crystal	symmetry	theory	volume per atom [Å³/atom]
tetragonal ordered Sn0.25Si0.25Ge0.5	P-4m2	GFN1-xTB (tight binding)	25.2